Relaxed structures from a DFT study of Sn on Ni's site at the 1/2⟨110⟩ edge dislocation in Ni (Fm-3m)

They can include metastable forms and reference structures, such as a clean host or a free molecule. Learned potentials proposed many of the starting structures, and made any amorphous part.

The defect in the dipole's cell (Ni743Sn, net moment 475.6 μB), relaxed in RPBE with the first 500 atoms held:
744
Lattice="39.1815 0 0 0.065 24.6281 2.177 0 0 8.7077" pbc="T T T"
Ni 5.108 1.244 0.644
Ni 7.734 1.296 0.631
Ni 10.379 1.299 0.629
Ni 13.014 1.258 0.639
Ni 31.193 6.863 0.636
Ni 33.701 6.915 0.635
Ni 36.202 7.001 0.634
Ni 38.684 7.111 0.64
Ni 26.06 0.731 0.725
Ni 28.665 0.705 0.728
Ni 31.269 0.728 0.726
Ni 23.46 0.802 0.715
Ni 33.866 0.796 0.716
Ni 20.858 0.911 0.698
Ni 36.464 0.9 0.699
Ni 18.248 1.038 0.679
Ni 39.068 1.021 0.682
Ni 2.495 1.144 0.663
Ni 15.633 1.165 0.658
Ni 1.95 7.242 0.672
Ni 16.267 7.271 0.694
Ni 4.35 7.377 0.751
Ni 13.881 7.39 0.792
Ni 6.726 7.414 0.866
Ni 9.112 7.386 0.933
Ni 11.504 7.396 0.901
Ni 17.029 3.124 1.344
Ni 3.725 3.226 1.322
Ni 14.4 3.247 1.309
Ni 6.372 3.305 1.284
Ni 9.052 3.316 1.261
Ni 11.738 3.307 1.273
Ni 24.807 2.797 1.403
Ni 27.382 2.752 1.409
Ni 29.956 2.751 1.409
Ni 32.53 2.794 1.404
Ni 22.227 2.881 1.39
Ni 35.106 2.874 1.392
Ni 19.637 2.994 1.37
Ni 37.691 2.981 1.375
Ni 1.107 3.103 1.352
Ni 32.411 8.943 1.363
Ni 34.887 9.013 1.372
Ni 37.35 9.117 1.386
Ni 0.614 9.246 1.412
Ni 34.765 15.207 1.408
Ni 3.046 9.382 1.454
Ni 15.171 9.404 1.471
Ni 5.475 9.473 1.51
Ni 12.743 9.474 1.529
Ni 37.196 15.342 1.452
Ni 0.458 15.472 1.48
Ni 2.919 15.581 1.495
Ni 5.393 15.655 1.505
Ni 7.874 15.692 1.512
Ni 10.355 15.694 1.513
Ni 12.835 15.663 1.506
Ni 7.901 9.487 1.557
Ni 10.321 9.48 1.565
Ni 7.706 5.32 1.839
Ni 10.4 5.315 1.826
Ni 4.979 5.29 1.928
Ni 13.115 5.297 1.888
Ni 18.449 5.08 2.047
Ni 2.304 5.186 2.016
Ni 15.824 5.208 1.991
Ni 26.131 4.813 2.101
Ni 28.675 4.793 2.104
Ni 31.219 4.811 2.102
Ni 23.583 4.872 2.093
Ni 33.765 4.868 2.095
Ni 21.026 4.964 2.076
Ni 36.318 4.956 2.081
Ni 38.884 5.065 2.058
Ni 33.618 11.035 2.101
Ni 36.073 11.129 2.122
Ni 38.519 11.255 2.146
Ni 6.521 23.87 2.143
Ni 9.123 23.899 2.14
Ni 11.729 23.88 2.143
Ni 1.777 11.389 2.175
Ni 4.22 11.498 2.208
Ni 13.998 11.509 2.219
Ni 6.668 11.551 2.242
Ni 35.863 17.345 2.189
Ni 38.304 17.478 2.225
Ni 1.602 17.592 2.234
Ni 4.101 17.68 2.233
Ni 6.608 17.737 2.232
Ni 11.627 17.743 2.233
Ni 9.118 17.758 2.233
Ni 30.05 23.306 2.238
Ni 32.679 23.351 2.227
Ni 35.293 23.446 2.207
Ni 37.903 23.568 2.189
Ni 1.325 23.69 2.171
Ni 16.931 23.709 2.169
Ni 3.924 23.797 2.155
Ni 14.329 23.814 2.152
Ni 9.111 11.559 2.261
Ni 11.552 11.55 2.251
Ni 1.19 1.083 2.85
Ni 16.941 1.103 2.846
Ni 3.801 1.199 2.83
Ni 14.324 1.217 2.825
Ni 6.419 1.277 2.813
Ni 9.055 1.302 2.806
Ni 11.7 1.285 2.81
Ni 29.938 6.85 2.813
Ni 32.447 6.885 2.813
Ni 34.953 6.954 2.812
Ni 37.446 7.053 2.812
Ni 0.732 7.174 2.829
Ni 17.476 7.196 2.843
Ni 34.812 13.142 2.85
Ni 27.362 0.712 2.904
Ni 29.968 0.711 2.905
Ni 24.76 0.761 2.898
Ni 32.568 0.757 2.899
Ni 35.164 0.845 2.885
Ni 22.16 0.853 2.884
Ni 19.554 0.973 2.865
Ni 37.765 0.959 2.868
Ni 3.156 7.313 2.882
Ni 15.07 7.342 2.914
Ni 37.253 13.266 2.881
Ni 0.512 13.399 2.909
Ni 2.961 13.516 2.931
Ni 5.305 19.762 2.947
Ni 7.85 19.805 2.942
Ni 10.393 19.809 2.942
Ni 12.938 19.773 2.947
Ni 5.539 7.412 2.986
Ni 12.693 7.405 3.028
Ni 5.42 13.593 2.951
Ni 7.882 13.627 2.967
Ni 10.342 13.628 2.97
Ni 12.802 13.6 2.956
Ni 36.792 19.465 3.01
Ni 0.195 19.583 2.977
Ni 2.755 19.685 2.958
Ni 7.917 7.398 3.088
Ni 10.31 7.385 3.107
Ni 34.149 19.347 3.078
Ni 7.709 3.316 3.446
Ni 10.396 3.313 3.439
Ni 38.988 3.041 3.541
Ni 18.335 3.058 3.535
Ni 2.413 3.166 3.515
Ni 15.718 3.189 3.505
Ni 5.044 3.275 3.48
Ni 13.074 3.287 3.467
Ni 33.65 8.973 3.544
Ni 28.669 2.746 3.586
Ni 23.518 2.835 3.574
Ni 26.095 2.769 3.584
Ni 31.243 2.767 3.585
Ni 33.817 2.83 3.576
Ni 20.934 2.935 3.558
Ni 36.397 2.925 3.561
Ni 36.121 9.061 3.555
Ni 38.576 9.179 3.574
Ni 1.832 9.315 3.608
Ni 35.98 15.273 3.609
Ni 38.416 15.409 3.645
Ni 3.975 21.765 3.647
Ni 6.55 21.832 3.638
Ni 11.697 21.841 3.638
Ni 14.274 21.78 3.647
Ni 9.123 21.859 3.636
Ni 4.26 9.437 3.658
Ni 13.957 9.45 3.677
Ni 6.689 9.487 3.714
Ni 9.111 9.482 3.743
Ni 11.531 9.481 3.729
Ni 1.686 15.53 3.666
Ni 4.155 15.623 3.677
Ni 6.633 15.678 3.686
Ni 9.115 15.697 3.69
Ni 11.595 15.683 3.687
Ni 32.739 21.32 3.747
Ni 35.373 21.423 3.711
Ni 37.983 21.548 3.684
Ni 1.394 21.666 3.663
Ni 9.055 5.318 4.001
Ni 11.751 5.312 4.023
Ni 6.346 5.315 4.052
Ni 14.48 5.262 4.12
Ni 19.742 5.019 4.241
Ni 37.598 5.008 4.248
Ni 0.997 5.125 4.218
Ni 17.145 5.144 4.201
Ni 3.63 5.245 4.156
Ni 24.858 4.838 4.275
Ni 27.404 4.798 4.28
Ni 29.947 4.797 4.28
Ni 32.491 4.835 4.277
Ni 22.306 4.915 4.263
Ni 35.04 4.909 4.266
Ni 34.847 11.077 4.288
Ni 37.297 11.19 4.31
Ni 0.557 11.322 4.337
Ni 34.66 17.274 4.329
Ni 2.625 23.747 4.339
Ni 5.222 23.839 4.325
Ni 15.63 23.765 4.337
Ni 7.821 23.89 4.318
Ni 10.426 23.895 4.318
Ni 13.029 23.852 4.323
Ni 2.998 11.449 4.368
Ni 5.444 11.532 4.402
Ni 12.774 11.536 4.413
Ni 7.89 11.559 4.431
Ni 10.331 11.557 4.436
Ni 37.078 17.414 4.389
Ni 0.359 17.538 4.409
Ni 2.849 17.64 4.411
Ni 5.354 17.713 4.409
Ni 12.881 17.723 4.41
Ni 7.863 17.752 4.409
Ni 10.373 17.755 4.41
Ni 31.367 23.322 4.411
Ni 33.986 23.393 4.394
Ni 36.598 23.506 4.375
Ni 18.234 23.647 4.355
Ni 39.206 23.63 4.357
Ni 18.248 1.038 5.032
Ni 39.068 1.021 5.036
Ni 2.495 1.144 5.017
Ni 5.109 1.244 4.998
Ni 15.633 1.165 5.012
Ni 7.734 1.296 4.985
Ni 10.379 1.299 4.983
Ni 13.014 1.258 4.993
Ni 31.193 6.863 4.99
Ni 33.701 6.915 4.989
Ni 36.202 7.001 4.988
Ni 38.684 7.111 4.994
Ni 1.95 7.242 5.026
Ni 16.267 7.271 5.048
Ni 36.033 13.2 5.043
Ni 26.06 0.731 5.079
Ni 28.665 0.706 5.082
Ni 31.269 0.728 5.08
Ni 23.46 0.802 5.069
Ni 33.866 0.796 5.069
Ni 20.858 0.911 5.052
Ni 36.464 0.9 5.053
Ni 4.35 7.376 5.105
Ni 13.881 7.39 5.146
Ni 38.473 13.333 5.073
Ni 1.735 13.461 5.097
Ni 4.189 13.56 5.118
Ni 6.651 13.615 5.137
Ni 9.112 13.63 5.148
Ni 11.572 13.618 5.142
Ni 1.477 19.636 5.143
Ni 4.031 19.727 5.128
Ni 14.212 19.741 5.128
Ni 6.578 19.788 5.12
Ni 9.122 19.812 5.119
Ni 11.665 19.796 5.121
Ni 6.726 7.414 5.22
Ni 35.48 19.403 5.214
Ni 38.089 19.525 5.168
Ni 9.112 7.386 5.287
Ni 11.504 7.395 5.255
Ni 6.372 3.305 5.638
Ni 9.051 3.316 5.615
Ni 11.738 3.307 5.626
Ni 22.227 2.881 5.744
Ni 35.106 2.874 5.746
Ni 19.637 2.994 5.724
Ni 37.691 2.981 5.728
Ni 1.107 3.103 5.706
Ni 17.029 3.124 5.698
Ni 3.725 3.226 5.675
Ni 14.4 3.247 5.663
Ni 32.411 8.943 5.716
Ni 34.887 9.013 5.726
Ni 37.35 9.117 5.739
Ni 24.807 2.797 5.757
Ni 27.382 2.752 5.762
Ni 29.956 2.751 5.763
Ni 32.53 2.794 5.758
Ni 0.614 9.246 5.765
Ni 3.046 9.382 5.808
Ni 15.171 9.404 5.825
Ni 34.765 15.207 5.761
Ni 37.196 15.342 5.806
Ni 0.458 15.472 5.834
Ni 2.919 15.581 5.849
Ni 0.1 21.609 5.85
Ni 2.686 21.719 5.832
Ni 15.564 21.736 5.831
Ni 5.263 21.803 5.819
Ni 12.985 21.815 5.818
Ni 7.837 21.851 5.813
Ni 10.41 21.855 5.814
Ni 5.475 9.473 5.864
Ni 7.901 9.487 5.911
Ni 10.321 9.48 5.919
Ni 12.743 9.474 5.883
Ni 5.393 15.655 5.858
Ni 7.874 15.692 5.866
Ni 10.355 15.694 5.867
Ni 12.835 15.663 5.86
Ni 34.06 21.365 5.905
Ni 36.681 21.485 5.874
Ni 7.706 5.32 6.193
Ni 10.4 5.315 6.18
Ni 13.115 5.297 6.241
Ni 15.824 5.208 6.345
Ni 4.98 5.29 6.282
Ni 23.583 4.872 6.447
Ni 33.765 4.868 6.449
Ni 21.026 4.964 6.43
Ni 36.318 4.956 6.435
Ni 18.449 5.08 6.401
Ni 38.884 5.065 6.412
Ni 2.304 5.186 6.37
Ni 26.131 4.813 6.455
Ni 28.675 4.793 6.458
Ni 31.219 4.811 6.456
Ni 33.618 11.035 6.455
Ni 36.073 11.129 6.476
Ni 38.519 11.255 6.5
Ni 1.777 11.389 6.529
Ni 35.863 17.345 6.543
Ni 37.903 23.568 6.542
Ni 1.325 23.69 6.525
Ni 16.931 23.709 6.523
Ni 3.924 23.797 6.508
Ni 14.329 23.814 6.506
Ni 6.521 23.87 6.497
Ni 9.123 23.899 6.494
Ni 11.729 23.88 6.496
Ni 4.22 11.498 6.562
Ni 13.998 11.509 6.572
Ni 6.668 11.551 6.596
Ni 9.111 11.559 6.614
Ni 11.552 11.55 6.605
Ni 38.304 17.478 6.579
Ni 1.602 17.592 6.588
Ni 4.101 17.68 6.587
Ni 6.608 17.737 6.586
Ni 11.627 17.743 6.587
Ni 9.118 17.758 6.587
Ni 30.05 23.306 6.592
Ni 32.679 23.351 6.581
Ni 35.293 23.446 6.561
Ni 35.164 0.845 7.239
Ni 22.16 0.853 7.238
Ni 19.554 0.973 7.219
Ni 37.765 0.959 7.222
Ni 1.19 1.083 7.204
Ni 16.941 1.103 7.2
Ni 3.801 1.199 7.184
Ni 14.324 1.217 7.179
Ni 6.419 1.277 7.167
Ni 9.056 1.302 7.16
Ni 11.699 1.285 7.164
Ni 29.938 6.85 7.167
Ni 32.447 6.885 7.167
Ni 34.953 6.954 7.166
Ni 37.446 7.053 7.167
Ni 0.732 7.174 7.183
Ni 17.476 7.196 7.197
Ni 3.156 7.313 7.236
Ni 34.812 13.142 7.204
Ni 37.253 13.266 7.235
Ni 27.362 0.712 7.258
Ni 29.968 0.711 7.259
Ni 24.76 0.761 7.252
Ni 32.568 0.757 7.253
Ni 15.07 7.342 7.268
Ni 5.539 7.412 7.34
Ni 0.512 13.399 7.263
Ni 2.961 13.516 7.285
Ni 5.42 13.593 7.305
Ni 7.882 13.627 7.321
Ni 10.342 13.628 7.324
Ni 12.802 13.6 7.31
Ni 0.195 19.583 7.331
Ni 2.755 19.685 7.312
Ni 5.305 19.762 7.3
Ni 7.85 19.805 7.296
Ni 10.393 19.809 7.296
Ni 12.938 19.773 7.301
Ni 7.917 7.398 7.442
Ni 12.694 7.405 7.382
Ni 34.149 19.347 7.432
Ni 36.792 19.465 7.364
Ni 10.31 7.385 7.461
Ni 5.044 3.275 7.834
Ni 7.709 3.316 7.8
Ni 10.396 3.314 7.793
Ni 13.074 3.287 7.821
Ni 28.669 2.746 7.94
Ni 23.518 2.835 7.928
Ni 26.095 2.769 7.938
Ni 31.243 2.767 7.939
Ni 33.817 2.83 7.93
Ni 20.934 2.935 7.912
Ni 36.397 2.925 7.915
Ni 38.988 3.041 7.895
Ni 18.335 3.058 7.889
Ni 2.413 3.167 7.869
Ni 15.718 3.19 7.859
Ni 33.65 8.973 7.898
Ni 36.121 9.061 7.909
Ni 38.576 9.179 7.928
Ni 1.832 9.315 7.962
Ni 4.26 9.437 8.012
Ni 13.957 9.45 8.031
Ni 35.98 15.273 7.963
Ni 38.416 15.409 7.999
Ni 1.686 15.53 8.02
Ni 4.155 15.623 8.031
Ni 6.633 15.678 8.04
Ni 9.115 15.697 8.045
Ni 11.595 15.683 8.042
Ni 37.984 21.548 8.038
Ni 1.394 21.666 8.017
Ni 3.975 21.765 8.001
Ni 6.55 21.832 7.992
Ni 11.697 21.841 7.992
Ni 14.274 21.78 8.001
Ni 9.123 21.859 7.99
Ni 6.689 9.487 8.068
Ni 9.111 9.482 8.098
Ni 11.531 9.481 8.083
Ni 32.739 21.32 8.101
Ni 35.373 21.423 8.065
Ni 6.346 5.315 8.406
Ni 9.054 5.318 8.355
Ni 11.751 5.312 8.377
Ni 3.63 5.245 8.51
Ni 14.48 5.262 8.474
Ni 24.858 4.838 8.629
Ni 27.404 4.798 8.634
Ni 29.947 4.797 8.635
Ni 32.491 4.835 8.631
Ni 22.306 4.915 8.617
Ni 35.04 4.909 8.62
Ni 19.742 5.019 8.595
Ni 37.598 5.008 8.602
Ni 0.997 5.125 8.572
Ni 17.145 5.144 8.556
Ni 34.847 11.077 8.642
Ni 37.297 11.19 8.664
Ni 0.557 11.322 8.691
Ni 2.998 11.449 8.722
Ni 34.66 17.274 8.683
Ni 37.078 17.414 8.743
Ni 33.986 23.393 8.749
Ni 36.598 23.506 8.729
Ni 18.234 23.647 8.709
Ni 39.206 23.63 8.711
Ni 2.625 23.747 8.694
Ni 5.222 23.839 8.679
Ni 15.63 23.765 8.691
Ni 7.821 23.89 8.672
Ni 10.426 23.895 8.672
Ni 13.029 23.852 8.677
Ni 5.444 11.532 8.757
Ni 12.774 11.536 8.767
Ni 7.89 11.559 8.785
Ni 10.331 11.557 8.79
Ni 0.359 17.538 8.763
Ni 2.85 17.64 8.765
Ni 5.354 17.713 8.763
Ni 12.881 17.723 8.764
Ni 7.863 17.752 8.763
Ni 10.373 17.755 8.764
Ni 31.367 23.322 8.765
Ni 36.033 13.2 9.397
Ni 38.473 13.333 9.427
Ni 1.735 13.461 9.452
Ni 4.189 13.56 9.472
Ni 6.651 13.615 9.491
Ni 9.112 13.63 9.502
Ni 11.572 13.618 9.496
Ni 38.089 19.525 9.522
Ni 1.477 19.636 9.497
Ni 4.031 19.727 9.482
Ni 14.212 19.741 9.482
Ni 6.578 19.788 9.475
Ni 9.121 19.812 9.473
Ni 11.665 19.796 9.475
Ni 35.48 19.403 9.569
Ni 36.681 21.485 10.228
Ni 0.1 21.609 10.204
Ni 2.686 21.719 10.186
Ni 15.564 21.736 10.185
Ni 5.263 21.803 10.173
Ni 12.985 21.815 10.173
Ni 7.837 21.851 10.168
Ni 10.41 21.855 10.168
Ni 34.06 21.365 10.259
Ni 28.683 6.846 0.636
Ni 23.667 6.914 0.639
Ni 26.175 6.862 0.638
Ni 21.17 7.005 0.638
Ni 18.697 7.127 0.649
Ni 24.971 8.936 1.369
Ni 27.45 8.911 1.358
Ni 29.931 8.91 1.356
Ni 22.496 9.008 1.381
Ni 20.039 9.13 1.393
Ni 17.599 9.267 1.423
Ni 25.1 15.127 1.416
Ni 32.343 15.127 1.351
Ni 22.598 15.223 1.465
Ni 20.182 15.361 1.455
Ni 17.749 15.491 1.481
Ni 15.299 15.596 1.496
Ni 28.714 17.222 1.935
Ni 26.328 17.208 1.984
Ni 31.099 17.197 1.988
Ni 23.775 11.013 2.125
Ni 26.234 10.986 2.087
Ni 28.697 10.973 2.074
Ni 31.157 10.985 2.082
Ni 21.323 11.137 2.128
Ni 18.878 11.271 2.149
Ni 23.939 17.236 2.081
Ni 33.471 17.217 2.103
Ni 16.44 11.409 2.181
Ni 21.53 17.37 2.176
Ni 19.096 17.497 2.226
Ni 16.624 17.61 2.235
Ni 14.13 17.694 2.234
Ni 27.408 23.312 2.238
Ni 24.774 23.362 2.225
Ni 22.15 23.462 2.209
Ni 19.536 23.587 2.19
Ni 24.92 6.883 2.816
Ni 27.429 6.85 2.813
Ni 22.416 6.956 2.815
Ni 19.93 7.064 2.817
Ni 27.484 13.047 2.789
Ni 29.925 13.044 2.787
Ni 25.038 13.062 2.837
Ni 32.368 13.066 2.814
Ni 22.584 13.144 2.868
Ni 20.141 13.276 2.88
Ni 17.703 13.415 2.908
Ni 15.257 13.53 2.933
Ni 20.635 19.485 3.025
Ni 18.047 19.602 2.983
Ni 15.487 19.703 2.959
Ni 23.296 19.366 3.088
Ni 26.029 19.305 3.178
Ni 28.723 19.29 3.219
Ni 31.426 19.289 3.183
Ni 26.211 8.921 3.539
Ni 28.692 8.905 3.531
Ni 31.172 8.921 3.535
Ni 26.307 15.124 3.507
Ni 28.717 15.123 3.479
Ni 31.131 15.117 3.501
Ni 23.733 8.968 3.554
Ni 21.265 9.068 3.561
Ni 18.815 9.194 3.581
Ni 16.383 9.339 3.621
Ni 23.853 15.165 3.553
Ni 33.554 15.156 3.557
Ni 21.394 15.284 3.602
Ni 18.971 15.424 3.644
Ni 16.529 15.547 3.665
Ni 14.068 15.634 3.678
Ni 24.712 21.338 3.743
Ni 22.066 21.434 3.715
Ni 19.448 21.566 3.689
Ni 16.855 21.685 3.664
Ni 27.386 21.297 3.779
Ni 30.07 21.289 3.778
Ni 27.513 17.218 4.125
Ni 29.906 17.213 4.126
Ni 25.126 17.218 4.194
Ni 32.283 17.19 4.22
Ni 25.007 11.001 4.281
Ni 27.471 10.973 4.253
Ni 29.929 10.974 4.252
Ni 32.389 11.004 4.268
Ni 22.545 11.077 4.301
Ni 20.093 11.197 4.312
Ni 17.656 11.34 4.341
Ni 22.735 17.281 4.292
Ni 15.218 11.466 4.376
Ni 20.324 17.425 4.385
Ni 17.867 17.555 4.409
Ni 15.381 17.655 4.411
Ni 26.088 23.331 4.409
Ni 28.73 23.305 4.416
Ni 23.462 23.404 4.392
Ni 20.845 23.518 4.375
Ni 28.684 6.844 4.989
Ni 23.667 6.914 4.992
Ni 26.175 6.86 4.99
Ni 21.169 7.004 4.99
Ni 18.696 7.125 5.002
Ni 26.271 13.046 4.979
Ni 28.709 13.042 4.96
Ni 31.148 13.049 4.975
Ni 23.811 13.097 5.017
Ni 33.592 13.096 5.009
Ni 21.352 13.197 5.043
Ni 18.919 13.345 5.071
Ni 16.479 13.477 5.098
Ni 14.029 13.57 5.121
Ni 16.767 19.654 5.146
Ni 21.97 19.411 5.227
Ni 19.342 19.54 5.177
Ni 32.793 19.307 5.309
Ni 24.682 19.356 5.302
Ni 27.38 19.296 5.387
Ni 30.07 19.286 5.388
Ni 25.102 15.143 5.642
Ni 24.972 8.932 5.721
Ni 27.454 8.903 5.709
Ni 29.933 8.908 5.709
Ni 22.495 9.005 5.731
Ni 20.034 9.12 5.745
Ni 27.515 15.12 5.66
Ni 29.926 15.118 5.66
Ni 32.343 15.126 5.704
Ni 22.603 15.218 5.693
Ni 17.597 9.265 5.776
Ni 20.185 15.348 5.801
Ni 17.751 15.488 5.831
Ni 15.3 15.595 5.848
Ni 26.052 21.321 5.942
Ni 31.409 21.296 5.942
Ni 23.385 21.386 5.904
Ni 20.759 21.495 5.875
Ni 18.152 21.625 5.852
Ni 28.729 21.292 5.96
Ni 26.319 17.213 6.332
Ni 28.712 17.22 6.289
Ni 31.098 17.195 6.341
Ni 26.249 10.961 6.435
Ni 28.703 10.968 6.427
Ni 31.159 10.984 6.436
Ni 23.934 17.314 6.39
Ni 23.775 11.013 6.46
Ni 21.307 11.106 6.474
Ni 18.872 11.267 6.503
Ni 16.438 11.408 6.535
Ni 33.471 17.217 6.456
Ni 21.537 17.348 6.531
Ni 19.539 23.582 6.541
Ni 19.1 17.491 6.578
Ni 16.626 17.609 6.588
Ni 14.131 17.694 6.587
Ni 27.409 23.314 6.592
Ni 24.773 23.363 6.579
Ni 22.152 23.459 6.56
Ni 27.498 13.037 7.14
Ni 29.931 13.041 7.141
Ni 27.429 6.848 7.167
Ni 24.921 6.881 7.169
Ni 22.416 6.953 7.168
Ni 19.928 7.06 7.171
Ni 25.068 13.002 7.154
Ni 22.554 13.073 7.19
Ni 32.371 13.065 7.168
Ni 20.13 13.268 7.233
Ni 17.697 13.414 7.262
Ni 15.254 13.53 7.287
Ni 18.051 19.599 7.335
Ni 15.488 19.702 7.313
Ni 23.308 19.398 7.446
Ni 20.649 19.477 7.375
Ni 26.028 19.325 7.527
Ni 31.426 19.288 7.536
Ni 28.725 19.291 7.573
Ni 26.361 15.122 7.85
Ni 28.74 15.121 7.833
Ni 26.212 8.914 7.893
Ni 28.691 8.906 7.886
Ni 31.171 8.922 7.89
Ni 23.732 8.963 7.904
Ni 21.263 9.058 7.916
Ni 18.816 9.195 7.936
Ni 31.138 15.117 7.856
Sn 23.849 15.173 7.908
Ni 33.556 15.156 7.911
Ni 16.384 9.34 7.976
Ni 21.336 15.29 7.969
Ni 18.948 15.426 7.999
Ni 16.522 15.547 8.019
Ni 14.066 15.634 8.032
Ni 19.452 21.563 8.039
Ni 16.856 21.684 8.017
Ni 24.713 21.347 8.104
Ni 27.39 21.301 8.134
Ni 30.071 21.29 8.133
Ni 22.063 21.447 8.067
Ni 27.53 17.219 8.475
Ni 29.915 17.215 8.48
Ni 25.007 10.986 8.63
Ni 27.466 10.975 8.609
Ni 29.927 10.975 8.607
Ni 32.388 11.004 8.622
Ni 32.287 17.191 8.574
Ni 25.163 17.29 8.573
Ni 22.544 11.057 8.652
Ni 20.099 11.2 8.668
Ni 17.659 11.342 8.696
Ni 15.219 11.466 8.73
Ni 20.308 17.432 8.74
Ni 22.716 17.374 8.687
Ni 23.461 23.408 8.748
Ni 20.842 23.523 8.729
Ni 17.859 17.558 8.764
Ni 15.378 17.656 8.765
Ni 26.09 23.332 8.764
Ni 28.731 23.306 8.771
Ni 28.705 13.045 9.314
Ni 26.262 13.051 9.335
Ni 31.146 13.05 9.329
Ni 23.808 13.033 9.414
Ni 33.591 13.096 9.363
Ni 21.363 13.207 9.402
Ni 18.923 13.35 9.425
Ni 16.481 13.478 9.452
Ni 14.03 13.57 9.476
Ni 19.336 19.546 9.53
Ni 16.765 19.656 9.5
Ni 21.944 19.458 9.594
Ni 27.373 19.293 9.738
Ni 30.069 19.288 9.743
Ni 32.792 19.307 9.663
Ni 24.643 19.351 9.678
Ni 27.513 15.124 10.019
Ni 29.925 15.12 10.017
Ni 20.747 21.511 10.235
Ni 18.149 21.628 10.206
Ni 26.048 21.312 10.296
Ni 28.727 21.29 10.314
Ni 31.409 21.296 10.296
Ni 23.38 21.393 10.264
